Calculated properties

compound & symmetry & system & method & remark & result \\
\hline
molybdenum monoboride & P2$_1$/m, monoclinic & - & LAK & - & density of states within about 0.4 eV of the Fermi level 0.402 states/eV per atom \\
Au$_2$Sn$_2$Zn$_3$ & P6$_3$/mmc, hexagonal & O$_{i}^{×}$, calculated in a cell of 42 atoms & DFT (r2SCAN) & - & density of states within about 0.4 eV of the Fermi level 0.289 states/eV per atom \\
CoS$_3$V & P2$_1$/m, monoclinic & Va$_{S}^{×}$ (4-fold site), calculated in a cell of 30 atoms & rVV10 & doubtful & density of states within about 0.4 eV of the Fermi level 0.648 states/eV per atom; spin polarisation near the Fermi level 3.34 %; net spin moment of the cell 0.926 μB; largest spin moment on one atom 0.644 μB \\
AlFe$_3$Ni$_4$ & I4/mmm, tetragonal & - & DFT (r2SCAN) & - & density of states within about 0.4 eV of the Fermi level 0.600 states/eV per atom; spin polarisation near the Fermi level -47.05 %; largest spin moment on one atom 3.043 μB \\
211 MAX phase AlCTa$_2$ & - & - & HISS & - & density of states within about 0.4 eV of the Fermi level 0.253 states/eV per atom \\
BaGa$_6$Ir & P4/mmm, tetragonal & Ga$_{Ir}^{×}$, calculated in a cell of 32 atoms & r2SCAN+SOC & - & density of states within about 0.4 eV of the Fermi level 0.323 states/eV per atom \\
GeOSc & P4/nmm, tetragonal & N$_{O}$, sublattice concentration 1/8 & hybrid DFT (HSE06) & doubtful & density of states within about 0.4 eV of the Fermi level 0.149 states/eV per atom \\
Rh5Co7 & P3m1 & Ag substituting for Rh (site 4 of 5), 20% Ag & DFT-PBEsol & - & density of states within about 0.4 eV of the Fermi level 1.171 states/eV per atom; spin polarisation near the Fermi level -17.63 %; net spin moment of the cell 13.41 μB; largest spin moment on one atom 1.897 μB \\
A15 AuTi$_3$ & - & Pt$_{Ti}$, sublattice concentration 1/24 & DFT (r2SCAN) & - & density of states within about 0.4 eV of the Fermi level 0.927 states/eV per atom \\
Ti2Ir2Co2ZnGa & P-4m2 & W substituting for Ti (site 2 of 2), 1 in 8 & DFT-PBEsol & - & density of states within about 0.4 eV of the Fermi level 0.492 states/eV per atom; spin polarisation near the Fermi level 44.09 %; net spin moment of the cell 6.078 μB; largest spin moment on one atom 0.857 μB \\
Ba$_3$O$_9$Sc$_2$Zr & P-3m1, trigonal & Lu$_{Sc}$, sublattice concentration 1/4 & BEEF-vdW & - & density of states within about 0.4 eV of the Fermi level 0.867 states/eV per atom \\
AuSiSr & P6$_3$/mmc, hexagonal & Va$_{Si}^{×}$, calculated in a cell of 24 atoms & DFT-PBEsol & - & density of states within about 0.4 eV of the Fermi level 0.543 states/eV per atom \\
Ga$_2$La$_5$Sn & I4/mcm, tetragonal & H$_{i}^{×}$, calculated in a cell of 32 atoms & DFT (LDA) & - & density of states within about 0.4 eV of the Fermi level 1.124 states/eV per atom \\
Zr3Ta2C5 & C2/m & Hf substituting for Ta, 1 in 6 & HSEsol+SOC & - & density of states within about 0.4 eV of the Fermi level 0.194 states/eV per atom \\
AgPtW & P4/nmm, tetragonal & - & DFT (r2SCAN) & - & density of states within about 0.4 eV of the Fermi level 0.405 states/eV per atom \\
V$_5$W$_4$ & I4/mmm, tetragonal & Mo$_{V}$ (8-fold site), sublattice concentration 1/15 & HSEsol & - & density of states within about 0.4 eV of the Fermi level 0.770 states/eV per atom \\
AlGeNi$_4$ & Pmc2$_1$, orthorhombic & In$_{Al}$, sublattice concentration 1/4 & r2SCAN+SOC & - & density of states within about 0.4 eV of the Fermi level 0.529 states/eV per atom \\
C15 Co$_2$Y & - & Ta$_{Y}$, sublattice concentration 1/8 & DFT (r2SCAN) & - & density of states within about 0.4 eV of the Fermi level 0.843 states/eV per atom; spin polarisation near the Fermi level -42.27 %; largest spin moment on one atom 1.374 μB \\
AgPd$_{15}$Sn$_4$ & P4/mmm, tetragonal & - & EV93 & - & density of states within about 0.4 eV of the Fermi level 0.633 states/eV per atom \\
Ti2ZnN & P63/mmc & Si substituting for Zn, 1 in 8 & SG4 & - & density of states within about 0.4 eV of the Fermi level 0.500 states/eV per atom \\
purple plague (gold dialuminide) & - & - & hybrid DFT (HSE06) & - & density of states within about 0.4 eV of the Fermi level 0.265 states/eV per atom \\
SrMgZnGa2 & I-4m2 & Li substituting for Ga, 1 in 10 & DFT (r2SCAN) & - & density of states within about 0.4 eV of the Fermi level 0.431 states/eV per atom \\
Mg$_2$Pt$_3$Sc$_2$ & R-3m, rhombohedral & Pt$_{Sc}^{×}$, calculated in a cell of 49 atoms & r2SCAN-L & - & density of states within about 0.4 eV of the Fermi level 0.463 states/eV per atom \\
MnRuNiAl & F-43m & neutral Al-on-Ru antisite, 32-atom cell & vdW-DF & - & density of states within about 0.4 eV of the Fermi level 0.607 states/eV per atom; spin polarisation near the Fermi level 41.95 %; net spin moment of the cell 32.48 μB; largest spin moment on one atom 3.342 μB \\
CuMgMn$_3$O$_8$ & C2/m, monoclinic & Sb$_{Mn}$ (site 1 of 2), sublattice concentration 1/6 & DFT (r2SCAN) & - & density of states within about 0.4 eV of the Fermi level 0.236 states/eV per atom; spin polarisation near the Fermi level -7.93 %; net spin moment of the cell 16.06 μB; largest spin moment on one atom 3.713 μB \\
SnSi4C & Cm & neutral Sn vacancy (next to 4 Si), 36-atom cell & optB88-vdW & - & density of states within about 0.4 eV of the Fermi level 0.225 states/eV per atom \\
Lu$_2$Pd$_6$Sc$_3$Y & Immm, orthorhombic & - & vdW-DF-cx & - & density of states within about 0.4 eV of the Fermi level 0.672 states/eV per atom \\
O$_9$ReW$_2$ & Cmmm, orthorhombic & Ta$_{W}$, sublattice concentration 1/4 & DFT (r2SCAN) & - & density of states within about 0.4 eV of the Fermi level 0.078 states/eV per atom \\
Cr$_5$Se$_4$Te$_4$ & C2/m, monoclinic & - & hybrid DFT (HSE06) & - & density of states within about 0.4 eV of the Fermi level 0.246 states/eV per atom; spin polarisation near the Fermi level 39.44 %; largest spin moment on one atom 3.325 μB \\
HfZr2V2N5 & R-3m & - & MS1 & not the ground state; doubtful & density of states within about 0.4 eV of the Fermi level 0.548 states/eV per atom \\
NiPd$_9$Sn$_2$ & P4/mmm, tetragonal & Pb$_{Sn}$, sublattice concentration 1/4 & DFT (r2SCAN) & - & density of states within about 0.4 eV of the Fermi level 0.770 states/eV per atom; spin polarisation near the Fermi level -30.95 % \\
Ba4CaAl5Sn & P-6m2 & neutral Al vacancy (3-fold site), 33-atom cell & DFT-PBEsol & doubtful: the average over energy may be far from the value at the Fermi level itself, and can even change the other way & density of states within about 0.4 eV of the Fermi level 0.440 states/eV per atom \\